Task: estimate the r²SCAN+rVV10 with HSE06 band edges result for GeF<sub>2</sub> (011) contacted by PdSb<sub>2</sub> (100) (remark: this method failed a lab check: a barrier's change between two metals on one substrate).
Answer: Schottky barrier height for electrons 2.76 eV and Schottky barrier height for holes 2.39 eV

Q: What does r²SCAN+rVV10 with HSE06 band edges give for NaNO<sub>3</sub> (0001) contacted by SrAg<sub>5</sub> (0001) (remark: this method failed a lab check: a barrier's change between two metals on one substrate)?
A: The Schottky barrier height for electrons is 0.531 eV and the Schottky barrier height for holes is 4.60 eV.

Task: estimate the r²SCAN+rVV10 with HSE06 band edges result for R-3m Bi(01-12) on Fm-3m K2SiF6(111) (remark: this method failed a lab check: a barrier's change between two metals on one substrate).
Answer: Schottky barrier height for electrons 4.19 eV and Schottky barrier height for holes 6.01 eV

Task: estimate the r²SCAN with HSE06 band edges result for the Al/Ge (110) metal-semiconductor junction.
Answer: Schottky barrier height for electrons 0.655 eV and Schottky barrier height for holes -0.00190 eV
In the lab, Al on Ge shows a Schottky barrier for electrons of 0.48 eV (300 K) and a Schottky barrier for holes of 0.18 eV (interface Fermi level relative to valence band maximum).

Task: estimate the r²SCAN+rVV10 with HSE06 band edges result for Ag<sub>3</sub>AsS<sub>4</sub> (010) contacted by PtSe<sub>2</sub> (0001) (remark: this method failed a lab check: a barrier's change between two metals on one substrate).
Answer: Schottky barrier height for electrons 0.699 eV and Schottky barrier height for holes 0.889 eV

Q: What does r²SCAN+rVV10 with HSE06 band edges give for triclinic HfZrO<sub>4</sub> (001) [baddeleyite (001)] contacted by Ni<sub>3</sub>Sn<sub>4</sub> (100) (remark: this method failed a lab check: a barrier's change between two metals on one substrate)?
A: The Schottky barrier height for electrons is 1.36 eV and the Schottky barrier height for holes is 4.01 eV.

Q: What does r²SCAN+rVV10 with HSE06 band edges give for rhombohedral Al<sub>2</sub>O<sub>3</sub> (0001) contacted by PdAs<sub>2</sub> (111) (remark: this method failed a lab check: a barrier's change between two metals on one substrate)?
A: The Schottky barrier height for electrons is 4.78 eV and the Schottky barrier height for holes is 3.42 eV.

Q: What does r²SCAN+rVV10 with HSE06 band edges give for Ba<sub>3</sub>MgNb<sub>2</sub>O<sub>9</sub> (0001) contacted by MoP (0001) (remark: this method failed a lab check: a barrier's change between two metals on one substrate)?
A: The Schottky barrier height for electrons is 0.254 eV and the Schottky barrier height for holes is 4.00 eV.

Task: estimate the r²SCAN+rVV10 with HSE06 band edges result for Pm-3m ScPt3(100) on P-42m AgIn5Se8(001) (remark: this method failed a lab check: a barrier's change between two metals on one substrate).
Answer: Schottky barrier height for electrons 0.514 eV and Schottky barrier height for holes 0.667 eV

Q: What does r²SCAN+rVV10 with HSE06 band edges give for BaCu<sub>2</sub>O<sub>2</sub> (112) contacted by TaC (100) (remark: this method failed a lab check: a barrier's change between two metals on one substrate)?
A: The Schottky barrier height for electrons is 0.913 eV and the Schottky barrier height for holes is 1.67 eV.

Task: estimate the r²SCAN+rVV10 with HSE06 band edges result for Fm-3m Cu(111) on P-4m2 AlGaAs2(100) [zincblende (110)], fit 3 (remark: this method failed a lab check: a barrier's change between two metals on one substrate).
Answer: Schottky barrier height for electrons 0.942 eV and Schottky barrier height for holes 0.808 eV

Q: What does r²SCAN with HSE06 band edges give for NiSi on InGaAs2(001) (remark: this method failed a lab check: a barrier's change between two contacts on one III–V crystal; this method failed a lab check: a barrier's change between two nitrides or other such compounds on Si or Ge)?
A: The Schottky barrier height for electrons is 0.0809 eV and the Schottky barrier height for holes is 0.438 eV.

Task: estimate the r²SCAN with HSE06 band edges result for the TaN/BP (001) metal-semiconductor junction (remark: this method failed a lab check: a barrier's change between two contacts on one III–V crystal; this method failed a lab check: a barrier's change between two nitrides or other such compounds on Si or Ge).
Answer: Schottky barrier height for electrons 1.07 eV and Schottky barrier height for holes 0.875 eV

Q: What does r²SCAN+rVV10 with HSE06 band edges give for Ir(111) on Ta2O5(100) (B-type pentoxide structure)?
A: The Schottky barrier height for electrons is 1.34 eV.

Task: estimate the r²SCAN+rVV10 with HSE06 band edges result for CuPN<sub>2</sub> (101) contacted by Ca (100) (remark: this method failed a lab check: a barrier's change between two metals on one substrate).
Answer: Schottky barrier height for electrons 1.67 eV and Schottky barrier height for holes 1.62 eV

Q: What does r²SCAN+rVV10 with HSE06 band edges give for β-gallia-type Ga<sub>2</sub>O<sub>3</sub> (100) covered by Cu (111)?
A: The Schottky barrier height for electrons is 0.614 eV.
Experimentally, Cu on Ga2O3 (β) has a Schottky barrier for electrons of 1.32 eV (film, 1.6e+18 carriers per cm³, n-type, sputtered contact on PLD epilayer, ideality factor 1.03, I-V).

Task: estimate the r²SCAN+rVV10 with HSE06 band edges result for BaSe (100) contacted by LuS (100) (remark: this method failed a lab check: a barrier's change between two metals on one substrate).
Answer: Schottky barrier height for electrons 0.105 eV and Schottky barrier height for holes 2.56 eV

Task: estimate the r²SCAN+rVV10 with HSE06 band edges result for BaTe (100) contacted by Nb<sub>3</sub>Si (100) (remark: this method failed a lab check: a barrier's change between two metals on one substrate).
Answer: Schottky barrier height for electrons 0.151 eV and Schottky barrier height for holes 1.89 eV

Task: estimate the r²SCAN+rVV10 with HSE06 band edges result for BaZrN<sub>2</sub> (001) contacted by SrTl (110) (remark: this method failed a lab check: a barrier's change between two metals on one substrate).
Answer: Schottky barrier height for electrons 0.575 eV and Schottky barrier height for holes 1.41 eV

Q: What does r²SCAN+rVV10 with HSE06 band edges give for LaSF (101) contacted by Co<sub>2</sub>MnGa (100), fit 2 (remark: this method failed a lab check: a barrier's change between two metals on one substrate)?
A: The Schottky barrier height for electrons is -0.00972 eV and the Schottky barrier height for holes is 2.36 eV.

Q: What does r²SCAN+rVV10 with HSE06 band edges give for YSF (0001) contacted by Pt (111), fit 2 (remark: this method failed a lab check: a barrier's change between two metals on one substrate)?
A: The Schottky barrier height for electrons is 1.81 eV and the Schottky barrier height for holes is 1.73 eV.

Task: estimate the r²SCAN+rVV10 with HSE06 band edges result for ZnAl<sub>2</sub>O<sub>4</sub> (110) contacted by Nb (110) (remark: this method failed a lab check: a barrier's change between two metals on one substrate).
Answer: Schottky barrier height for electrons 1.80 eV and Schottky barrier height for holes 4.24 eV

Task: estimate the r²SCAN+rVV10 with HSE06 band edges result for ML MoTe<sub>2</sub>/Ru (11-20) (remark: this method failed a lab check: a barrier's change between two contacts, against spectra).
Answer: Schottky barrier height for electrons 0.719 eV and Schottky barrier height for holes 0.657 eV

Task: estimate the r²SCAN+rVV10 with HSE06 band edges result for Bi<sub>2</sub>O<sub>2</sub>S (110) contacted by hexagonal La (0001) (remark: this method failed a lab check: a barrier's change between two metals on one substrate).
Answer: Schottky barrier height for electrons -0.920 eV and Schottky barrier height for holes 2.26 eV